Calculated properties

Q: What does DFT (r2SCAN) give for copper magnesium vanadium oxide (CuMg2V2O8) (P2_1/c) (at T = 300 K)?
A: The lattice thermal conductivity κ_L in the a direction is 6.2 W/(m K), the lattice thermal conductivity along the b axis is 6.4 W/(m K) and the lattice thermal conductivity along the c axis is 5.8 W/(m K).

Q: What does DFT (r2SCAN) give for Al2Ca2SiO7 (P2_1) (at T = 300 K)?
A: The phonon thermal conductivity (κ_ph) is 2.0 W/(m K), the lattice thermal conductivity without isotope scattering is 2.0 W/(m K), the lattice thermal conductivity κ_L for 100 nm grains is 1.8 W/(m K), the thermal diffusivity of the lattice is 0.86 mm²/s, the ρc_v is 2.29 MJ/(m³ K) and the heat-capacity-weighted relative anharmonic linewidth (% of phonon frequency) is 4.2.

Task: estimate the DFT (r2SCAN) result for intermetallic TaMnCoGa (F-43m) (at T = 300 K).
Answer: phonon thermal conductivity (κ_ph) 20 W/(m K), lattice thermal conductivity without isotope scattering 21 W/(m K), lattice thermal conductivity κ_L for 100 nm grains 12 W/(m K), thermal diffusivity of the lattice 6.8 mm²/s, ρc_v 2.96 MJ/(m³ K) and heat-capacity-weighted relative anharmonic linewidth (% of phonon frequency) 0.36

Q: What does r2SCAN+rVV10 give for GaCdSbTe (R3m) (at T = 300 K)?
A: The lattice thermal conductivity κ_L in the a direction is 7.4 W/(m K), the lattice thermal conductivity along the b axis is 7.4 W/(m K) and the lattice thermal conductivity along the c axis is 5.9 W/(m K).